According to vdW-DF2, a neutral Cu-on-Hf antisite in InCuHfSe3 (space group Cmcm) (36-atom cell, from the pure elements) (remark: doubtful: it includes the strain energy of another functional's geometry) has a formation energy of 4.30 eV.
According to r²SCAN+D3(BJ), the (10-10) surface of BaTiV2O8 (space group P-3m1) (9.5 Å film) has a computed band gap of 2.70 eV.